r2SCAN+D3(BJ) predicts that RbSnInBr4Cl2 in C2 (remark: without LO-TO splitting) has a top zone-centre optical mode of 238 cm-1.